Simulation summary

Task: estimate the r²SCAN result for Hf<sub>3</sub>TiC<sub>2</sub>Sb<sub>2</sub> (P3m1).
Answer: perceptual lightness L* 77, color coordinate a* -1, b* value 9 and CIELAB chroma C* 10